Task: estimate the RPBE//r²SCAN+rVV10 result for the reaction O-ZnMe* + H2O → O-Zn(OH)* + CH4 (co-reactant's ligand exchange; following O-H* + ZnMe2 → O-ZnMe* + CH4; the grafted Zn is bonded to two O of the surface) on amorphous InGaZnO4 with 6.9 OH per nm² (1.16 nm² cell) (remark: r2SCAN+rVV10 missed its lab check on barriers; a lower path may exist; one patch of a glass that a learned potential made; the barrier may be largely the molecule's release from another site).
Answer: activation barrier (from the adsorbed state) 1.63 eV, transition-state energy (relative to the separated reactants) 1.44 eV and reverse barrier (from the adsorbed products) 0.87 eV

Q: What does HSE06-D3(BJ)//r²SCAN+rVV10 give for the reaction GeCl2(g) + H* → GeHCl2* (insertion in a surface bond) at a surface Ge atom on Ge(111) surface with H termination (1.25 nm² surface cell) (remark: not checked against measurements)?
A: The activation barrier (from the adsorbed state) is 1.06 eV, the transition-state energy (relative to the separated reactants) is 0.39 eV, the reverse barrier is 1.72 eV and the overall barrier (largest rise from any state to a later one) is 1.06 eV.

Task: estimate the HSE06-D3(BJ)//r²SCAN+rVV10 result for the etch step (*N)2Si(OH)2 + H2O(g) + H2O(g) → (*N)Si(OH)3 + *NH + H2O(g) (H2O breaking the Si-N back bond, with a second H2O as the proton's relay; once the site has reacted with 1 H2O; the site also has a dative bond to *NH2) on β-Si₃N₄(0001) slab capped with 6.0 OH/nm² and 6.0 NH/nm² (1.50 nm² surface cell) (remark: r2SCAN+rVV10 missed its lab check on barriers; a higher saddle may lie on the way; includes the relief of any strain from the step before; the saddle covers only part of the step; the surface is metastable, as it has a lower form).
Answer: activation barrier (from the adsorbed state) 1.45 eV, transition-state energy (relative to the separated reactants) 0.25 eV and reverse barrier (from the adsorbed products) 0.48 eV

Task: estimate the RPBE//r²SCAN+rVV10 result for the reaction WF6 → WF5* + F* (dissociative adsorption) on bare InAs(110) (1.57 nm² cell) (remark: r2SCAN+rVV10 missed its lab check on barriers).
Answer: activation barrier (from the adsorbed state) 0.83 eV, transition-state energy (relative to the separated reactants) 1.33 eV, reverse barrier 0.65 eV and overall barrier (largest rise from any state to a later one) 1.33 eV

Q: What does HSE06-D3(BJ)//r²SCAN+rVV10 give for the ligand transfer O* + NbF5 → O-NbF4* + F*, which hands F to a top Sn atom (originally bonded to 5 O) on bare (110) surface of rutile SnO₂ (1.29 nm² surface cell) (remark: not checked against measurements; sensitive to the slab's thickness; the ligand ends on another atom; the saddle may be that of another motion)?
A: The activation barrier (from the adsorbed state) is 0.17 eV, the transition-state energy (relative to the separated reactants) is -2.18 eV, the reverse barrier is 0.72 eV and the overall barrier (largest rise from any state to a later one) is 0.17 eV.

Task: estimate the HSE06-D3(BJ)//r²SCAN+rVV10 with a ωB97M-V cluster correction result for the etch step (*Si)(*SiF)SiF2 + H2O(g) → (*Si)SiF2(OH) + *SiHF (H2O breaking the Si-Si chain bond; once the site has reacted with 1 F2) on Si(110), with one F on each top Si atom (1.25 nm² cell) (remark: r2SCAN+rVV10 missed its lab check on barriers).
Answer: activation barrier (from the adsorbed state) 1.77 eV, transition-state energy (relative to the separated reactants) 1.30 eV and reverse barrier 2.22 eV

Task: estimate the r²SCAN on r²SCAN+rVV10 geometries result for the reaction Ti-O + H2S → Ti-SH + H-O of one molecule with one Ti-O bond in amorphous phase of TiO₂ (one bond chosen for a low-lying TS, d(Ti–O) = 1.88 Å, ∠Ti–O–Ti = 94° and 131° from this bond, 6 O on the attacked Ti, 3 Ti on the leaving O) (remark: barely checked against measurements; a learned potential made the glass; other bonds change too; probably about 0.2 eV too low, to judge by coupled cluster on molecules; the search is unsure in glasses with a metal; the attacked bond doesn't fully break; a higher saddle may lie on the way).
Answer: activation barrier (from the molecule's lowest state beside the bond) 0.51 eV

Q: What does r²SCAN+rVV10 give for the reaction O-GeH3* + NH3 → O-GeH2(NH2)* + H2 (co-reactant's ligand exchange; following O-H* + Ge2H6 → O-GeH3* + GeH4; the grafted Ge is bonded to one O of the surface; GeH3 = germyl) on hydroxylated α-cristobalite SiO₂(101) (single silanols, 4.9 OH/nm²) (1.63 nm² supercell) (remark: this method missed its lab check on barriers)?
A: The activation barrier (from the adsorbed state) is 1.67 eV, the transition-state energy (relative to the separated reactants) is 0.94 eV and the reverse barrier (from the adsorbed products) is 1.39 eV.

Task: estimate the RPBE//r²SCAN+rVV10 result for the etch step (*N)(*O)2Si(OH) + H2O(g) → (*N)(*O)Si(OH)2 + *OH (H2O breaking the Si-O back bond) on a-Si₂N₂O with coverages of 1.7 nm⁻² for NH₂, 3.4 nm⁻² for OH and 3.4 nm⁻² for NH (reaction site: Si, initial bonds to O: 1.62, 1.63 and 1.63 Å, to N: 1.71 Å, bond broken: 1.63 Å, cell area: 1.18 nm²) (remark: r2SCAN+rVV10 missed its lab check on barriers; a higher saddle may lie on the way; its edge-sharing tetrahedra may be unusually reactive; one patch of a glass that a learned potential made; one site of one small amorphous model; the surface is metastable, as it has a lower form).
Answer: activation barrier (from the adsorbed state) 1.76 eV, transition-state energy (relative to the separated reactants) 1.33 eV and reverse barrier 0.54 eV

Task: estimate the rev-vdW-DF2//r²SCAN+rVV10 result for the reaction SiH2* → SiH* + H* (further dissociation; following SiH4 → SiH3* + H* and then SiH3* → SiH2* + H*; the grafted Si is bonded to three Cu of the surface) on clean Cu(111) (0.88 nm² surface cell) (remark: not checked against measurements).
Answer: activation barrier 0.22 eV and reverse barrier 0.21 eV

Q: What does rev-vdW-DF2//r²SCAN+rVV10 give for the etch step (*AsH)(*Cl)GaCl2 → the surface without it + GaCl3(g) (GaCl3 leaving; once the site has reacted with 3 HCl) on clean In₀.₅Ga₀.₅As(110) surface (1.46 nm² surface cell) (remark: not checked against measurements; no saddle was found; the alloy is an ordered stand-in)?
A: The activation barrier is 1.41 eV.

Task: estimate the ωB97M-V//r²SCAN+rVV10 result for the reaction SiH3(NiPr2) → SiH3* + NiPr2* (dissociative adsorption) on clean AlN(101̄0) (0.93 nm² surface cell) (remark: r2SCAN+rVV10 missed its lab check on barriers; a barrierless path may exist; a lower path may exist).
Answer: activation barrier (from the adsorbed state) 0.61 eV, transition-state energy (relative to the separated reactants) -1.19 eV, reverse barrier 1.15 eV and overall barrier (largest rise from any state to a later one) 0.61 eV

Q: What does ωB97M-V//r²SCAN+rVV10 give for the ligand transfer F* + Al(C2H5)3 → C2H5* + AlF(C2H5)2, which hands C2H5 to a top Zr atom (originally bonded to 6 F) on (1̄11)-oriented β-ZrF₄ surface (1.80 nm² surface cell) (remark: r2SCAN+rVV10 missed its lab check on barriers; a higher saddle may lie on the way; a lower path may exist)?
A: The activation barrier (from the adsorbed state) is 0.28 eV, the transition-state energy (relative to the separated reactants) is -0.73 eV and the reverse barrier (from the adsorbed products) is 0.14 eV.

Q: What does r²SCAN+rVV10 give for the reaction O-H* + CoCp(CO)2 → O-Co(CO)2* + CpH (first ligand exchange) on hydroxylated monoclinic HfO₂(1̄11) with 2.3×10¹⁴ cm⁻² terminal and 2.3×10¹⁴ cm⁻² bridging OH groups (1.31 nm² surface cell) (remark: this method missed its lab check on barriers; a spin crossing wasn't calculated; its electronic state is in doubt; the barrier may be largely the molecule's release from another site)?
A: The activation barrier (from the adsorbed state) is 1.43 eV, the transition-state energy (relative to the separated reactants) is 0.37 eV and the reverse barrier (from an intermediate) is 0.53 eV.

Q: What does HSE06-D3(BJ)//r²SCAN+rVV10 give for the reaction NH3(g) + C2H5* → NH2* + C2H6(g) (exchange with a surface group; the molecule's H atom bonds to the surface group's C atom, and the rest of the molecule stays on the surface) at a surface Ga atom on H/GaN(0001), with the reaction site excluded from the H coverage (θ_H = 0.75 ML, neighbouring Ga site occupied by H, cell area 1.05 nm²) (remark: not checked against measurements; the barrier may be largely the molecule's release from another site)?
A: The activation barrier (from the adsorbed state) is 1.62 eV, the transition-state energy (relative to the separated reactants) is -0.32 eV and the reverse barrier (from the adsorbed products) is 0.35 eV.

Q: What does rev-vdW-DF2//r²SCAN+rVV10 give for the reaction O-GaMe2* + H2O2 → O-GaMe(OMe)* + H2O (oxidant's insertion; following O-H* + GaMe3 → O-GaMe2* + CH4; the grafted Ga is bonded to one O and one OH of the surface) on hydroxylated β-Ga2O3(010), with 5.8 terminal OH and 5.8 bridging OH per nm² (1.37 nm² cell) (remark: not checked against measurements)?
A: The activation barrier (from the adsorbed state) is 0.83 eV, the transition-state energy (relative to the separated reactants) is -0.04 eV and the reverse barrier (from the adsorbed products) is 4.45 eV.